Q: What does LAK on r²SCAN geometries give for an In atom (bonded to 6 O at 2.11 to 2.27 Å) in amorphous In-Ga oxide (In:Ga = 3:1) (defect-free, quenched sample 5) (remark: such values missed their lab check, which had only other elements; a learned potential made the glass)?
A: The ¹¹⁵In NMR quadrupolar coupling parameter C_Q is 150 MHz.

Task: estimate the LAK on r²SCAN geometries result for an In atom (bonded to 5 O; 3.62 Å from the defect) at an O vacancy holding two H (charge 0; as two H on metals; the missing O was bonded to 2 Ga and 1 Zn; nearest metals Ga at 1.6 Å, Ga at 2.1 Å, Zn at 2.1 Å, Ga at 3.2 Å and In at 3.5 Å) in a-In–Ga–Zn–O with cation ratio In:Ga:Zn = 10:1:1 (remark: such values missed their lab check, which had only other elements; a learned potential made the glass; includes a lasting rearrangement of the glass).
Answer: ¹¹⁵In NMR quadrupolar coupling parameter C_Q -265 MHz

Task: estimate the LAK on r²SCAN geometries result for an In atom (bonded to 5 O at 2.05 to 2.34 Å) in amorphous In-Ga-Zn oxide (In:Ga:Zn = 1:3:2) (defect-free, quenched sample 6) (remark: such values missed their lab check, which had only other elements; a learned potential made the glass).
Answer: ¹¹⁵In NMR quadrupolar coupling parameter C_Q -247 MHz

Task: estimate the r2SCAN result for an In atom (bonded to 5 O; 3.85 Å from the defect) at an O vacancy holding one H (charge -1; as H on metal; the missing O was bonded to 1 In and 2 Zn; nearest metals Zn at 1.8 Å, In at 2.4 Å, Zn at 2.4 Å, In at 3.4 Å and Zn at 3.7 Å) in amorphous In-Zn-O with In:Zn = 1:1 (remark: such values missed their lab check, which had only other elements; a learned potential made the glass; it may ionize in a larger cell; metals trap two of the electrons, and in HSE06 such forms are almost never as stable as charge +1).
Answer: ¹¹⁵In NMR quadrupolar coupling parameter C_Q 197 MHz and EFG asymmetry parameter η 0.73

Task: estimate the LAK on r²SCAN geometries result for an In atom (bonded to 6 O; 3.96 Å from the defect) at an O vacancy holding one H (charge -1; as H on metal; the missing O was bonded to 1 Ga and 2 Zn; nearest metals Zn at 1.4 Å, Ga at 1.8 Å, Zn at 2.0 Å, Zn at 3.4 Å and In at 3.6 Å) in a-In–Ga–Zn–O with cation ratio In:Ga:Zn = 1:1:4 (remark: such values missed their lab check, which had only other elements; a learned potential made the glass; it may ionize in a larger cell; metals trap two of the electrons, and in HSE06 such forms are almost never as stable as charge +1).
Answer: ¹¹⁵In NMR quadrupolar coupling parameter C_Q 226 MHz

Task: estimate the r²SCAN with semicore states result for an In atom (bonded to 6 O at 2.14 to 2.42 Å) in amorphous In-Zn-O with In:Zn = 2:1 (defect-free, quenched sample 8) (remark: such values missed their lab check, which had only other elements; a learned potential made the glass).
Answer: ¹¹⁵In NMR quadrupolar coupling parameter C_Q 236 MHz

Task: estimate the LAK on r²SCAN geometries result for an In atom (bonded to 5 O and 1 H; to 6 O without the defect; 2.08 Å from the defect) at interstitial H (charge -1; as H on metal; nearest metals Ga at 1.6 Å, In at 2.1 Å, Ga at 3.0 Å, Ga at 3.0 Å and Ga at 3.3 Å) in amorphous In-Ga-O with In:Ga = 1:5 (remark: such values missed their lab check, which had only other elements; a learned potential made the glass; usually not the lowest form at this charge).
Answer: ¹¹⁵In NMR quadrupolar coupling parameter C_Q -204 MHz

Q: What does HSE06 on r²SCAN geometries give for an In atom (bonded to 6 O; 2.88 Å from the defect) at an O vacancy (charge +2; the missing O was bonded to 4 In; nearest metals In at 2.0 Å, In at 2.5 Å, In at 2.9 Å, In at 3.0 Å and Zn at 3.2 Å) in amorphous In-Zn-O with In:Zn = 5:1 (remark: such values missed their lab check, which had only other elements; a learned potential made the glass; includes a lasting rearrangement of the glass)?
A: The ¹¹⁵In NMR quadrupolar coupling parameter C_Q is 123 MHz.

Q: What does HSE06 on r²SCAN geometries give for an In atom (bonded to 5 O; 3.69 Å from the defect) at an O vacancy with one H 4.0 Å away (charge -1; as H on metal; the missing O was bonded to 1 In, 1 Ga and 1 Zn; the metals nearest to the vacant site are Ga at 1.4 Å, In at 1.7 Å, Zn at 2.2 Å, Zn at 3.3 Å and In at 3.5 Å) in amorphous InGaZnO4 (remark: such values missed their lab check, which had only other elements; a learned potential made the glass; metals trap two of the electrons, and in HSE06 such forms are almost never as stable as charge +1)?
A: The ¹¹⁵In NMR quadrupolar coupling parameter C_Q is 284 MHz.

Task: estimate the HSE06 on r²SCAN geometries result for an In atom (bonded to 6 O; 3.85 Å from the defect) at an O vacancy with one H 3.3 Å away (charge -1; as H on metal; the missing O was bonded to 3 In; the metals nearest to the vacant site are In at 1.4 Å, In at 1.9 Å, In at 2.3 Å, In at 3.1 Å and In at 3.8 Å) in In2O3 in the amorphous phase (remark: such values missed their lab check, which had only other elements; a learned potential made the glass; metals trap two of the electrons, and in HSE06 such forms are almost never as stable as charge +1).
Answer: ¹¹⁵In NMR quadrupolar coupling parameter C_Q -304 MHz

Q: What does HSE06 on r²SCAN geometries give for an In atom (bonded to 5 O; 2.51 Å from the defect) at interstitial H (charge +1; as a hydroxyl; nearest metals Zn at 2.4 Å, In at 2.5 Å, Zn at 2.7 Å, In at 2.8 Å and Ga at 2.8 Å) in a-In–Ga–Zn–O with cation ratio In:Ga:Zn = 3:1:2 (remark: such values missed their lab check, which had only other elements; a learned potential made the glass)?
A: The ¹¹⁵In NMR quadrupolar coupling parameter C_Q is -196 MHz.

Q: What does HSE06 on r²SCAN geometries give for an In atom (with a share of the trapped electrons; neighbours O at 2.17, 2.21 and 2.23 Å; nearest metal Zn at 2.85 Å; 1.56 Å from the defect) at an O vacancy holding one H (charge -1; as H on metal; the missing O was bonded to 1 In and 3 Zn; nearest metals In at 1.6 Å, Zn at 2.0 Å, Zn at 2.0 Å, Zn at 2.2 Å and Zn at 3.1 Å) in a-In–Ga–Zn–O with cation ratio In:Ga:Zn = 2:1:3 (remark: such values missed their lab check, which had only other elements; a learned potential made the glass; it may ionize in a larger cell; metals trap two of the electrons, and in HSE06 such forms are almost never as stable as charge +1)?
A: The ¹¹⁵In NMR quadrupolar coupling parameter C_Q is -246 MHz and the EFG asymmetry parameter η is 0.64.

Task: estimate the LAK on r²SCAN geometries result for an In atom (bonded to 6 O; 3.52 Å from the defect) at an O vacancy holding one H (charge -1; as H on metal; the missing O was bonded to 2 In and 2 Zn; nearest metals Zn at 1.7 Å, In at 2.2 Å, Zn at 2.3 Å, In at 2.6 Å and Zn at 3.7 Å) in a-In–Ga–Zn–O with cation ratio In:Ga:Zn = 3:1:1 (remark: such values missed their lab check, which had only other elements; a learned potential made the glass; it may ionize in a larger cell; metals trap two of the electrons, and in HSE06 such forms are almost never as stable as charge +1; the sign means little, as η is near 1).
Answer: ¹¹⁵In NMR quadrupolar coupling parameter C_Q 175 MHz

Task: estimate the r2SCAN result for an In atom (bonded to 6 O; to 5 O without the defect; 2.83 Å from the defect) at interstitial H (charge -1; as a hydroxyl; nearest metals Ga at 2.5 Å, Ga at 2.6 Å, In at 2.6 Å, Ga at 2.8 Å and In at 2.8 Å) in amorphous In-Ga-O with In:Ga = 1:2 (remark: such values missed their lab check, which had only other elements; a learned potential made the glass; metals trap two of the electrons, and in HSE06 such forms are almost never as stable as charge +1; includes a lasting rearrangement of the glass).
Answer: ¹¹⁵In NMR quadrupolar coupling parameter C_Q 297 MHz and EFG asymmetry parameter η 0.81

Q: What does LAK on r²SCAN geometries give for an In atom (bonded to 6 O; to 5 O without the defect; 2.81 Å from the defect) at an O vacancy holding two H (charge +2; as one H on metal and a hydroxyl; the missing O was bonded to 2 In and 1 Zn; nearest metals In at 1.8 Å, Zn at 2.5 Å, Zn at 2.7 Å, In at 2.8 Å and Zn at 3.2 Å) in a-In–Ga–Zn–O with cation ratio In:Ga:Zn = 2:1:2 (remark: such values missed their lab check, which had only other elements; a learned potential made the glass; the structure isn't a minimum in HSE06; includes a lasting rearrangement of the glass)?
A: The ¹¹⁵In NMR quadrupolar coupling parameter C_Q is 316 MHz.

Q: What does LAK on r²SCAN geometries give for an In atom (with a share of the trapped electrons; neighbours O at 2.12, 2.14, 2.20 and 2.25 Å; H at 1.80 Å; nearest metal In at 3.10 Å; 1.8 Å from the defect) at an O vacancy with one H 2.6 Å away (charge -1; as H on metal; the missing O was bonded to 2 In and 1 Ga; the metals nearest to the vacant site are Ga at 1.6 Å, In at 1.9 Å, In at 2.0 Å, Ga at 3.6 Å and In at 3.7 Å) in amorphous In-Ga oxide (In:Ga = 1:1) (remark: such values missed their lab check, which had only other elements; a learned potential made the glass; metals trap two of the electrons, and in HSE06 such forms are almost never as stable as charge +1)?
A: The ¹¹⁵In NMR quadrupolar coupling parameter C_Q is -288 MHz and the EFG asymmetry parameter η is 0.63.